Compound, System, Theory, Remark, Result
interstitial Cl in amorphous In-Ga-Zn oxide (In:Ga:Zn = 4:1:1), mean over sites, HSE06 + transition-state theory with r2SCAN prefactors, a learned potential made the glass; not checked against measurements; a lower hop is often missed; one hop doesn't show how mobile it is, "log10 of the lowest-barrier hop's rate per second (charge -1, Cl moves to another place, at 100 °C) -8.8; log10 of the lowest-barrier hop's rate per second (charge -1, Cl moves to another place, at 250 °C) -2.5; log10 of the lowest-barrier hop's rate per second (charge -1, Cl moves to another place, at 400 °C) 1.1"
O_i in a-In-Ga-Zn-O (In:Ga:Zn = 5:1:6), mean across sites, DD-PBE0 + transition-state theory with r2SCAN prefactors, a learned potential made the glass; not checked against measurements; it may sooner change its charge at some sites; a lower hop is often missed, "log10 of the lowest-barrier hop's rate per second (charge -2, the spare oxide ion moves on, at 100 °C) 2.5; log10 of the lowest-barrier hop's rate per second (charge -2, the spare oxide ion moves on, at 250 °C) 5.4; log10 of the lowest-barrier hop's rate per second (charge -2, the spare oxide ion moves on, at 400 °C) 7.0"
O_i in a-In-Ga-Zn-O (In:Ga:Zn = 2:1:1), mean across sites, HSE06 (relaxed in HSE06) + transition-state theory with r2SCAN prefactors, a learned potential made the glass; not checked against measurements; it may sooner change its charge at most sites; a lower hop is often missed, "log10 of the lowest-barrier hop's rate per second (charge 0, the O-O bond passes to another pair of O, at 100 °C) -5.9; log10 of the lowest-barrier hop's rate per second (charge 0, the O-O bond passes to another pair of O, at 250 °C) -0.4; log10 of the lowest-barrier hop's rate per second (charge 0, the O-O bond passes to another pair of O, at 400 °C) 2.6"
Cl interstitial in low-density amorphous InGaZnO4 (5.24 g/cm³), mean across sites, HISS + transition-state theory with r2SCAN prefactors, "a learned potential made the glass; not checked against measurements; a lower hop is often missed; one hop doesn't show how mobile it is; leaves out hops that are too fast for the theory, which lowers the mean", "log10 of the lowest-barrier hop's rate per second (charge -1, Cl moves to another place, at 100 °C) 1.9; log10 of the lowest-barrier hop's rate per second (charge -1, Cl moves to another place, at 250 °C) 4.9; log10 of the lowest-barrier hop's rate per second (charge -1, Cl moves to another place, at 400 °C) 6.7"
molecular O2 at an interstitial site in a-In-Ga-O (In:Ga atomic ratio 1:5), averaged over sites neighbouring voids, r2SCAN + transition-state theory, a learned potential made the glass; not checked against measurements; only 4 of 8 sites gave a value; it may sooner change its charge at most sites; a lower hop is often missed; one hop doesn't show how mobile it is, "log10 of the lowest-barrier hop's rate per second (charge 0, O2 moves to another place, at 100 °C) -14.1; log10 of the lowest-barrier hop's rate per second (charge 0, O2 moves to another place, at 250 °C) -6.5; log10 of the lowest-barrier hop's rate per second (charge 0, O2 moves to another place, at 400 °C) -2.3"
molecular H2 at an interstitial site in a-Ga-Zn-O (Ga:Zn atomic ratio 2:1), averaged over sites neighbouring voids, HSE06 (relaxed in HSE06) + transition-state theory with r2SCAN prefactors, a learned potential made the glass; not checked against measurements, "log10 of the lowest-barrier hop's rate per second (charge 0, H2 moves to another place, at 100 °C) 1.6; log10 of the lowest-barrier hop's rate per second (charge 0, H2 moves to another place, at 250 °C) 4.6; log10 of the lowest-barrier hop's rate per second (charge 0, H2 moves to another place, at 400 °C) 6.2"
one H substituting for O in amorphous In-W-Zn oxide (In:W:Zn = 3:1:2), mean across sites, DD-PBE0 + transition-state theory with r2SCAN prefactors, a learned potential made the glass; not checked against measurements, "log10 of the lowest-barrier hop's rate per second (charge +1, from H on metal to a hydroxyl, at 100 °C) -0.4; log10 of the lowest-barrier hop's rate per second (charge +1, from H on metal to a hydroxyl, at 250 °C) 3.4; log10 of the lowest-barrier hop's rate per second (charge +1, from H on metal to a hydroxyl, at 400 °C) 5.6"
interstitial F in amorphous In-Zn oxide (In:Zn = 1:2), mean over sites, HISS + transition-state theory with r2SCAN prefactors, a learned potential made the glass; not checked against measurements; a lower hop is often missed; one hop doesn't show how mobile it is, "log10 of the lowest-barrier hop's rate per second (charge -1, F moves to another place, at 100 °C) -0.6; log10 of the lowest-barrier hop's rate per second (charge -1, F moves to another place, at 250 °C) 3.3; log10 of the lowest-barrier hop's rate per second (charge -1, F moves to another place, at 400 °C) 5.4"
interstitial F in amorphous In-Zn oxide (In:Zn = 1:5), mean over sites, HISS + transition-state theory with r2SCAN prefactors, a learned potential made the glass; not checked against measurements; a lower hop is often missed; one hop doesn't show how mobile it is, "log10 of the lowest-barrier hop's rate per second (charge -1, F moves to another place, at 100 °C) -0.8; log10 of the lowest-barrier hop's rate per second (charge -1, F moves to another place, at 250 °C) 3.3; log10 of the lowest-barrier hop's rate per second (charge -1, F moves to another place, at 400 °C) 5.5"
O_i in a-In-Ga-Zn-O (In:Ga:Zn = 1:4:1), mean across sites, HSE06 + transition-state theory with r2SCAN prefactors, "a learned potential made the glass; not checked against measurements; it may sooner change its charge at some sites; a lower hop is often missed; leaves out hops that are too fast for the theory, which lowers the mean", "log10 of the lowest-barrier hop's rate per second (charge -2, the spare oxide ion moves on, at 100 °C) 0.5; log10 of the lowest-barrier hop's rate per second (charge -2, the spare oxide ion moves on, at 250 °C) 4.0; log10 of the lowest-barrier hop's rate per second (charge -2, the spare oxide ion moves on, at 400 °C) 6.0"
H_O in a-InSiO (In:Si = 5:1), mean across sites, DD-PBE0 + transition-state theory with r2SCAN prefactors, a learned potential made the glass; not checked against measurements; in r2SCAN it would probably ionise first at some sites, "log10 of the lowest-barrier hop's rate per second (charge +1, from H on metal to a hydroxyl, at 100 °C) -2.4; log10 of the lowest-barrier hop's rate per second (charge +1, from H on metal to a hydroxyl, at 250 °C) 2.0; log10 of the lowest-barrier hop's rate per second (charge +1, from H on metal to a hydroxyl, at 400 °C) 4.5"
an interstitial O2 molecule in amorphous Ga-Zn oxide (Ga:Zn = 5:1), mean over sites beside voids, DD-PBE0 + transition-state theory with r2SCAN prefactors, a learned potential made the glass; not checked against measurements; it may sooner change its charge at most sites; a lower hop is often missed; one hop doesn't show how mobile it is, "log10 of the lowest-barrier hop's rate per second (charge 0, O2 moves to another place, at 100 °C) -12.9; log10 of the lowest-barrier hop's rate per second (charge 0, O2 moves to another place, at 250 °C) -5.6; log10 of the lowest-barrier hop's rate per second (charge 0, O2 moves to another place, at 400 °C) -1.6"